Computed values

cubic Hf₃As₄ [I4̄3d]
functional: DFT (PBE)
density of states within about 0.4 eV of the Fermi level: 0.202 states/eV per atom

orthorhombic RuGe₂ [Cmce], (001) plane strained biaxially by +2%, remaining dimensions unchanged
functional: DFT (r2SCAN)
density of states within about 0.4 eV of the Fermi level: 0.581 states/eV per atom
energy relative to the unstrained cell: 12.28 meV/atom
mean in-plane stress, positive in tension: 6.062 GPa

orthorhombic ordered Ta₀.₅Nb₀.₅N [Pmm2], Pmm2 chemical order, 33% hetero-pairs
functional: DFT (LDA)
density of states within about 0.4 eV of the Fermi level: 0.096 states/eV per atom
energy relative to the Pmm2 order with 17% unlike pairs: -1.293 meV/atom

trigonal NbW₂ZrSe₈ [P3m1]
functional: PBE+D3(BJ)
density of states within about 0.4 eV of the Fermi level: 0.343 states/eV per atom

trigonal Ge₂Sn [P3m1]
functional: DFT (LDA)
density of states within about 0.4 eV of the Fermi level: 0.152 states/eV per atom

cubic CoCu [Fd3̄m]
functional: DFT (LDA)
density of states within about 0.4 eV of the Fermi level: 0.986 states/eV per atom
spin polarisation near the Fermi level: -62.10 %
largest spin moment on one atom: 1.476 μB

tetragonal Ba₃Zr₂NbO₉ [P4/mmm]
functional: DFT (PBEsol)
remark: doubtful
density of states within about 0.4 eV of the Fermi level: 0.152 states/eV per atom

orthorhombic Ti₂NbVS₈ [Pmmm]
functional: DFT (PBE)
density of states within about 0.4 eV of the Fermi level: 0.473 states/eV per atom
spin polarisation near the Fermi level: 32.05 %
largest spin moment on one atom: 0.973 μB